Task: estimate the r2SCAN+U result for brownmillerite Ca$_{2}$FeMnO$_{5}$.
Answer: vibrational free energy (50 K) 62 meV/atom, vibrational free energy (100 K) 60 meV/atom, vibrational free energy (200 K) 51 meV/atom, vibrational free energy (298 K) 35 meV/atom, vibrational free energy (600 K) -54 meV/atom and vibrational free energy (1000 K) -227 meV/atom

Task: estimate the r2SCAN+rVV10 result for InSbTe$_{3}$ in R3m.
Answer: vibrational free energy (50 K) 15 meV/atom, vibrational free energy (100 K) 7 meV/atom, vibrational free energy (200 K) -26 meV/atom, vibrational free energy (298 K) -70 meV/atom, vibrational free energy (600 K) -250 meV/atom and vibrational free energy (1000 K) -549 meV/atom

Task: estimate the r2SCAN result for La$_{6}$O$_{12}$Rh in R$\bar{3}$.
Answer: vibrational free energy (50 K) 51 meV/atom, vibrational free energy (100 K) 49 meV/atom, vibrational free energy (200 K) 37 meV/atom, vibrational free energy (298 K) 16 meV/atom, vibrational free energy (600 K) -87 meV/atom and vibrational free energy (1000 K) -281 meV/atom

Task: estimate the r2SCAN+rVV10 result for scandium oxybromide (ScOBr) in Pmmn.
Answer: vibrational free energy (50 K) 51 meV/atom, vibrational free energy (100 K) 48 meV/atom, vibrational free energy (200 K) 33 meV/atom, vibrational free energy (298 K) 10 meV/atom, vibrational free energy (600 K) -100 meV/atom and vibrational free energy (1000 K) -302 meV/atom

Task: estimate the r2SCAN result for collinsite (Ca$_{2}$Mg(PO$_{4}$)$_{2}$·2H$_{2}$O).
Answer: vibrational free energy (50 K) 134 meV/atom, vibrational free energy (100 K) 133 meV/atom, vibrational free energy (200 K) 127 meV/atom, vibrational free energy (298 K) 116 meV/atom, vibrational free energy (600 K) 54 meV/atom and vibrational free energy (1000 K) -75 meV/atom

Task: estimate the r2SCAN result for BaCu$_{2}$Ga in R$\bar{3}$m.
Answer: vibrational free energy (50 K) 21 meV/atom, vibrational free energy (100 K) 15 meV/atom, vibrational free energy (200 K) -12 meV/atom, vibrational free energy (298 K) -50 meV/atom, vibrational free energy (600 K) -212 meV/atom and vibrational free energy (1000 K) -486 meV/atom

Task: estimate the r2SCAN result for Co3In2S2 in R-3m.
Answer: vibrational free energy (50 K) 38 meV/atom, vibrational free energy (100 K) 35 meV/atom, vibrational free energy (200 K) 18 meV/atom, vibrational free energy (298 K) -9 meV/atom, vibrational free energy (600 K) -133 meV/atom and vibrational free energy (1000 K) -356 meV/atom

Task: estimate the r2SCAN+rVV10 result for AlCdCuTe$_{3}$ in Cm.
Answer: vibrational free energy (50 K) 24 meV/atom, vibrational free energy (100 K) 18 meV/atom, vibrational free energy (200 K) -8 meV/atom, vibrational free energy (298 K) -45 meV/atom, vibrational free energy (600 K) -202 meV/atom and vibrational free energy (1000 K) -470 meV/atom

Task: estimate the r2SCAN result for B$_{2}$BaO$_{6}$Zn$_{2}$ in P2$_{1}$2$_{1}$2$_{1}$.
Answer: vibrational free energy (50 K) 87 meV/atom, vibrational free energy (100 K) 85 meV/atom, vibrational free energy (200 K) 74 meV/atom, vibrational free energy (298 K) 56 meV/atom, vibrational free energy (600 K) -31 meV/atom and vibrational free energy (1000 K) -197 meV/atom

Q: What does r2SCAN give for AlMoO$_{7}$V in Pnma?
A: The vibrational free energy (50 K) is 81 meV/atom, the vibrational free energy (100 K) is 80 meV/atom, the vibrational free energy (200 K) is 72 meV/atom, the vibrational free energy (298 K) is 57 meV/atom, the vibrational free energy (600 K) is -21 meV/atom and the vibrational free energy (1000 K) is -178 meV/atom.

Task: estimate the r2SCAN result for NbPV in Pnma.
Answer: vibrational free energy (50 K) 48 meV/atom, vibrational free energy (100 K) 47 meV/atom, vibrational free energy (200 K) 36 meV/atom, vibrational free energy (298 K) 16 meV/atom, vibrational free energy (600 K) -85 meV/atom and vibrational free energy (1000 K) -276 meV/atom

Task: estimate the r2SCAN result for CaSiN2 in Pbca.
Answer: vibrational free energy (50 K) 87 meV/atom, vibrational free energy (100 K) 86 meV/atom, vibrational free energy (200 K) 80 meV/atom, vibrational free energy (298 K) 67 meV/atom, vibrational free energy (600 K) -3 meV/atom and vibrational free energy (1000 K) -149 meV/atom

Task: estimate the r2SCAN result for Na$_{3}$NpO$_{4}$(OH)$_{2}$·2H$_{2}$O in P2$_{1}$/c.
Answer: vibrational free energy (50 K) 142 meV/atom, vibrational free energy (100 K) 140 meV/atom, vibrational free energy (200 K) 131 meV/atom, vibrational free energy (298 K) 115 meV/atom, vibrational free energy (600 K) 38 meV/atom and vibrational free energy (1000 K) -111 meV/atom

Task: estimate the r2SCAN+rVV10 result for gamma-magnesium silver antimonide.
Answer: vibrational free energy (50 K) 23 meV/atom, vibrational free energy (100 K) 17 meV/atom, vibrational free energy (200 K) -8 meV/atom, vibrational free energy (298 K) -44 meV/atom, vibrational free energy (600 K) -200 meV/atom and vibrational free energy (1000 K) -466 meV/atom

Q: What does r2SCAN give for Cu$_{3}$STe$_{3}$V in R3m?
A: The vibrational free energy (50 K) is 30 meV/atom, the vibrational free energy (100 K) is 26 meV/atom, the vibrational free energy (200 K) is 4 meV/atom, the vibrational free energy (298 K) is -27 meV/atom, the vibrational free energy (600 K) is -168 meV/atom and the vibrational free energy (1000 K) is -413 meV/atom.

Q: What does r2SCAN+rVV10 give for Bi2S3 in R-3m?
A: The vibrational free energy (50 K) is 27 meV/atom, the vibrational free energy (100 K) is 21 meV/atom, the vibrational free energy (200 K) is -3 meV/atom, the vibrational free energy (298 K) is -37 meV/atom, the vibrational free energy (600 K) is -186 meV/atom and the vibrational free energy (1000 K) is -444 meV/atom.